the aqueous reaction H2O + Si(OH)3(AsH2) → Si(OH)4 + AsH3, undissociated molecules at 1 mol/L in pure water, no explicit solvent by r²SCAN-D4/SMD//B3LYP-D4 (remark: checked against only a few measurements) => Gibbs free energy of reaction at 25 °C -89.9 kJ/mol
gaseous ZnEt(iPr), name: ethyl(isopropyl)zinc by binary-encounter-Bethe (BEB) theory on Hartree-Fock orbitals with an ωB97M-V threshold (remark: not checked against measurements) => maximum total ionisation cross section by electron impact 16.8 Å², electron ionization (EI) cross-section peak energy 75 eV
bare ruthenium(0001), reaction [C5H6O2]H* + Hf(NEtMe)4 → [C5H6O2]Hf(NEtMe)3* + HNEtMe (Hf(NEtMe)4 = tetrakis(ethylmethylamido)hafnium) at a full inhibitor layer of acetylacetone (enol) (bound by Hacac → C5H7O2* + ½ H2; 2.5 per nm²), 1.57 nm² surface unit cell by optB88-vdW//r²SCAN+rVV10 (remark: not checked against measurements) => ΔE, separated reactants → adsorbed products -1.74 eV, ΔE$_{rxn}$ (separated reactants → separated products) -0.96 eV
water-induced Si–O bond scission in aqueous SiF$_3$-OSi(OH)$_2$F (a molecular model of SiO$_2$), +3 explicit H2O, pure H2O, associative by LC-ωPBE-D3(BJ)/SMD//B3LYP-D4 (remark: this method missed its lab check; in ωB97M-V/SMD it lies below a neighboring minimum, so is no barrier from that side) => TS3 free energy referenced to the free reactants (H transfer, 25 °C) 17.9 kJ/mol
Ru self-diffusion along the coincidence interface of Ru(0001) with two sheets of graphene, lattice-matched at 13:16 surface cells with a 13.9° twist, mismatch strain of -1% and -1% taken up by graphene by r²SCAN+rVV10 (remark: the same calculation in r2SCAN missed its lab check; an idealized interface; not relaxed in its magnetic state) => V_Ru formation energy 1.18 eV
Ti segregated at the Σ3 (111)[1-10] symmetric tilt grain boundary in fcc Al, Γ = 1/0.83 atoms/nm² by DFT-PBEsol (remark: the same calculation in r2SCAN missed its lab check; may depend on the cell's size) => solute segregation energy to the lowest-energy site from a substitutional site in bulk Al (negative if bound) -0.03 eV
the gas-phase dissociative ionization e⁻ + C2HF5 → CF3 + CHF2⁺ + 2 e⁻, parent molecule: pentafluoroethane by ωB97M-V//ωB97X-D3(BJ) => thermochemical threshold E$_{th}$(0 K) 12.73 eV
shorted thin-film capacitor of wurtzite-structured AlN(0001) with O-terminated IrO$_2$(101) as top and bottom electrodes, single-domain slab with 8 cation planes, rutile-structured IrO$_2$ strained to match it by r²SCAN+rVV10 (remark: not checked against measurements; an electrode reconstructed; an interface reacted) => zero-field surface-normal polarization of the local structure at mid-thickness (layered hexagonal P6₃/mmc phase taken as P = 0) 133.8 μC/cm², electric flux density at the center of the film 132.8 μC/cm², perpendicular strain ε$_⊥$ at the centre of the film, measured from bulk with the same in-plane lattice -0.1 %